tetragonal LiBTe₂ (I4̄2d) by r2SCAN+rVV10 -> magnetic moment per atom 0.00 μB per atom
hexagonal ScCuSn intermetallic (P6₃mc) by HSE06 hybrid DFT -> magnetic moment per atom 0.00 μB per atom
tetragonal platinum indium germanide (Pt₅InGe) (P4/mmm) by r2SCAN meta-GGA -> magnetic moment per atom 0.00 μB per atom
orthorhombic nickel cobalt oxide (Ni₂CoO₄) (Cmmm) by r2SCAN meta-GGA -> magnetic moment per atom 0.05 μB per atom